Calculated properties

- hcp hafnium (P6₃/mmc), at 1 GPa: DFT (PBEsol) ρλ perpendicular to the c-axis 15.09 10⁻¹⁶ Ω m², out-of-plane (c-axis) ρλ product 11.19 10⁻¹⁶ Ω m²
- hcp magnesium, -3% biaxial strain in the (0001) plane: DFT (r2SCAN) ρλ perpendicular to the c-axis 11.45 10⁻¹⁶ Ω m², out-of-plane (c-axis) ρλ product 8.943 10⁻¹⁶ Ω m², direction-averaged in-plane stress σip (positive for tension) -2.353 GPa